formula & symmetry & case & functional & remark & result \\
\hline
Cl5Fr2MoO & I4mm & - & DD-r2SCANH & - & theoretical width of the largest electronic gap close to EF 4.864 eV; theoretical energy gap between occupied and unoccupied states 4.864 eV; highest spin magnetic moment among all atomic sites 0.533 μB \\
Hf2Te3 & R-3 & - & r²SCAN & - & cell length a 7.014 Å; lattice constant c 19.80 Å \\
AsCdNTh & R-3m & substitutional C on the N site, 1 out of 8 & r²SCAN & - & ΔE_sub 3.8 eV \\
Ge6Hf5Ti5 & Amm2 & neutral O interstitial defect, cell size N_atoms = 32 & r²SCAN & - & D(E) averaged from about 0.4 eV below to about 0.4 eV above EF 0.519 states/eV per atom \\
Ga5InSe5Te & Cm & - & HSE06+D3 & - & theoretical direct band gap 1.565 eV \\
In2GaNSb2 & P3m1 & (11-20) surface, 4.1 Å film & sX-LDA & doubtful: this k-mesh is coarse for a metal & valence band maximum below the vacuum level 5.6 eV \\
AgBr4Cs5 & I4/mmm & substitutional K on the Cs site (next to 6 Br), with 20% potassium & HSE06 & - & theoretical width of the largest electronic gap close to EF 1.964 eV; theoretical energy gap between occupied and unoccupied states 1.964 eV \\
NbS6SnW & - & substitutional Se on the S site (next to 2 Nb and 1 W) in a sheet, 1 out of 30 & LDA & - & D(E) averaged from about 0.4 eV below to about 0.4 eV above EF 0.368 states/eV per atom \\
NSnY2 & P63/mmc & substitutional O on the N site, 1 out of 8 & r²SCAN & - & ΔE_sub -2.2 eV \\
Au3PtSc4 & Pmmm & neutral Au-on-Sc antisite (next to 4 Au, 4 Pt and 6 Sc), cell size N_atoms = 32 & r²SCAN & - & mean radial shift ⟨Δr⟩ of the defect's first neighbours (negative if inward) 0.035 Å; maximum displacement of a host atom from its unrelaxed position 0.450 Å \\
(11-20)-oriented NSnTi2 surface & R3m & 4.6 Å slab & r²SCAN & - & D(E) averaged from about 0.2 eV below to about 0.2 eV above EF 0.633 states/eV per atom \\
CoAgCu4 & P4mm & (110) surface, 7.3 Å film & HISS & - & magnetic moment 0.3 Bohr magnetons per atom \\
LaP2PdRh & P4/nmm & - & PBEsol & - & cell volume per atom 17 A^3/atom \\
MoO3-II & P21/m & Bi substituting for Mo, 1 in 8 & r2SCAN+rVV10 & - & ΔE_sub 7.6 eV \\
(100)-oriented PSb2Y3 surface & I4/mmm & 8.4 Å slab & HLE17 & - & D(E) averaged from about 0.2 eV below to about 0.2 eV above EF 0.168 states/eV per atom \\
Ga4In2S3Te3 & - & substitutional I on the Te site (next to 3 Ga) in a sheet, 1 out of 9 & PBEsol & doubtful & ΔE_sub 0.6 eV \\
(010)-oriented Ir2MnTe6 surface & C2/m & 4.0 Å slab & r²SCAN & - & magnetic moment 0.4 Bohr magnetons per atom \\
Co3Ga & I4/mmm & (100) surface, 3.6 Å film & r²SCAN & - & specific surface energy 2.0 J/m^2 \\
Au5Cr & Cmmm & neutral O interstitial defect, cell size N_atoms = 24 & PBEsol & - & maximum displacement of a host atom from its unrelaxed position 0.554 Å \\
As3Ga4In2Sb3 & P31m & substitutional Cd on the In site, 1 out of 6 & LDA & doubtful: it includes the strain energy of another functional's geometry & ΔE_sub 0.5 eV \\
Au4AgZn2Al & R-3m & neutral Au-on-Ag antisite, 32-atom cell & r²SCAN & - & D(E) averaged from about 0.4 eV below to about 0.4 eV above EF 0.254 states/eV per atom \\
CuRuZn2 & P4/mmm & neutral Ru vacancy, cell size N_atoms = 32 & r²SCAN & - & D(E) averaged from about 0.4 eV below to about 0.4 eV above EF 0.360 states/eV per atom \\
(110)-oriented CoFe surface & Pm-3m & 7.9 Å slab & PET-OMat-S (machine-learned potential) & - & specific surface energy 2.3 J/m^2 \\
MnFe3Se4 & P-42m & - & PBEsol & - & cell length a 5.330 Å; lattice constant c 5.296 Å \\
(110)-oriented AgLaZn2 surface & Fm-3m & 12.1 Å slab & r²SCAN & - & nearest-neighbor distance averaged over all atoms 2.903 Å; film thickness (nucleus to nucleus) 10.40 Å; min. internuclear distance 2.767 Å \\
Li2BaCd2SiGe & C2/m & - & PBEsol & - & formation energy from the elements -0.4 eV atom⁻¹ \\
TaW6 & - & thin (10-10)-oriented layer, approx. thickness: 10 Å, orientation: {541} (parent cubic basis), substitution: Re for outermost W & HSE06 & - & theoretical energy band gap 0.0 eV \\
Pb8Se3Te4S & Pm & - & r²SCAN & - & strong-absorption onset (α = 10 μm⁻¹) 1.565 eV; spectral reflectance at 589 nm 56.38 %; index of refraction n for 589 nm light 6.104; k (589 nm) 2.347; index of refraction n for 193 nm light 1.075; k (193 nm) 1.386 \\
(010)-oriented CdCu2GeSSe3 surface & Cm & 4.0 Å slab & HSE06 & - & valence band maximum below the vacuum level 6.2 eV \\
Na2O7Te2 & Imma & - & PBEsol & - & cell volume per atom 13 A^3/atom \\
AlMnPS6Y3 & P1 & near pair & GW (G₀W₀@HSE06) & not the ground state & theoretical width of the largest electronic gap close to EF 0.796 eV; theoretical energy gap between occupied and unoccupied states 0.796 eV \\
LaRhSn5 & P4/mmm & - & optB88-vdW & - & D(E) averaged from about 0.4 eV below to about 0.4 eV above EF 0.496 states/eV per atom \\